Computed values

Within PBE0, kyawthuite (BiSbO4) (C2/c) is found to have a highest Γ phonon frequency (with NAC) of 803 cm^-1.
Within BEEF-vdW, Ag₅IO₆ (R3̄c) is found to have an E_form of -0.19 eV per atom.